At the r²SCAN+rVV10 level, NbPCl10 in P-1, triclinic shows a volume of 25.7 Å³/atom. At the r2SCAN level, RuCuZn3 in Cmcm shows an unscreened Drude plasma energy of 4.39 eV, a minimum principal-axis bare plasma energy ħω_p,min of 4.00 eV, a lowest plasmon energy of 14.03 eV, a localized surface plasmon resonance quality factor −ε1/ε2 at 633 nm of 0.12, a fraction of incident sunlight absorbed by an opaque specimen of 41 % and a visible transmittance T_vis at a film thickness of 10 nm of 29 %. At the r2SCAN level, Ca3Ni2Ge7 in Cmmm, orthorhombic shows a dip position in the reflection spectrum of 460 nm and a R at the reflectance dip of 48 %. According to r2SCAN, LaSc2Zn3 in P4/mmm, tetragonal has an absolute value of eQV_zz/h at the scandium nucleus of 3.84 MHz and a highest Sc NQR frequency of 0.822 MHz. According to r2SCAN, CaMgMo2O8 in I-4m2, tetragonal has an energy spacing of the two uppermost valence bands of 0.01 eV. At the r²SCAN+rVV10 level, Rb2CoPt2Se4 in C2/m, monoclinic shows an absolute value of eQV_zz/h at the cobalt nucleus of 106 MHz, a highest Co NQR frequency of 22.3 MHz, a principal EFG component Vzz at the Se site of -12.3 ×10²¹ V/m² and a ηQ(Se) of 0.81. According to r²SCAN+U, Ag2NiGaF8 in P2/m has a CBM effective mass of 6.80 m_e. According to r²SCAN+rVV10, Rb2PbSn2S4 in C2/m has a principal EFG component Vzz at the Sn site of -13.5 ×10²¹ V/m² and a ηQ(Sn) of 0.02. According to r2SCAN, Sr3Ga2Sn4 in C2/m, monoclinic has a single-crystal elastic constant C11 of 51.6 GPa, a single-crystal elastic constant C12 of 37.4 GPa, a single-crystal elastic constant C13 of 19.9 GPa, a single-crystal elastic constant C22 of 84.7 GPa, a single-crystal elastic constant C23 of 21.8 GPa and a single-crystal elastic constant C33 of 78.1 GPa. According to r²SCAN+U, CuNi2TeO6 in P1, triclinic has a hole effective mass mh* at 19° to the [1−10] axis of 2.9 m_e, a hole effective mass at 18 degrees from the crystallographic a direction of 6.9 m_e and a mh* (15° from c*) of 9.4 m_e. At the r2SCAN level, Mn2Au in I4/mmm shows a CIELAB lightness of 74, a redness (a*) of -1, a CIE b* of 5 and a CIE 1976 a,b chroma of 5. According to r²SCAN+rVV10, KPuSn2Cl8 in P-1 has a ΔEf of -1.78 eV per atom.